Calculated properties

With hybrid DFT (HSE06), we obtain for B2PN [Amm2] (remark: doubtful: it includes the strain energy of another functional's geometry) an energy of mixing from BN and BP in the Fmm2 structure of 431.9 meV/atom.